According to MACE-MPA-0 (machine-learned potential), a (100)-oriented Sr₂ZrTiO₆ surface in I4/m (t_film = 5.6 Å) has a surface energy of 0.76 J/m².
According to PBE+D3, a sheet of Sb2OTe2 in C2/m (1 layer) has a hole mass (harmonic mean over directions) of 0.508 m_e.